Calculated properties

With PBEsol, we obtain for ScAl5N6 (P3m1) an energy of formation of -1.51 eV/atom.
Calculations on In2TiAlSb2P2 (P1) with PET-OMat-S (machine-learned potential) yield an energy of formation of -0.17 eV/atom.
Calculations on ScPt2Pb (Fm-3m) with SevenNet-l3i5 (machine-learned potential) yield an energy of formation of -0.70 eV/atom.
Calculations on ScPt2Ga (I4/mmm) with rev-vdW-DF2 yield an energy of formation of -0.98 eV/atom.
With optB86b-vdW, we obtain for RaS2 (C2/c) (remark: doubtful: it includes the strain energy of another functional's geometry) an energy of formation of -1.54 eV/atom.
With vdW-DF-cx, we obtain for TaNbMn (Imma) an energy of formation of 0.00 eV/atom.
Calculations on CuScTe2 (I-42d) with HSE06 yield an energy of formation of -0.83 eV/atom.
With HSE06, we obtain for TiRuAl2 (Fm-3m) (remark: doubtful: it includes the strain energy of another functional's geometry) an energy of formation of -0.54 eV/atom.